DFT results

Task: estimate the r2SCAN+rVV10 result for an isolated slab with 6 metal-atom layers built from bulk ferroelectric Pca21 HfO₂ in the (100) orientation (polar axis along c, 1×2 cell, no passivation, 1 Hf replaced by Ta and 1 O replaced by N per 51 Å² cell, dopants in the first cation layer) (remark: not checked against measurements).
Answer: mean effective coordination number of Ta 4.1, mean bond length of Ta 1.912 Å, mean Bader charge of Ta 2.74 e, mean number of cations bound to N 4, mean bond length of N 2.160 Å and mean Bader charge of N -1.62 e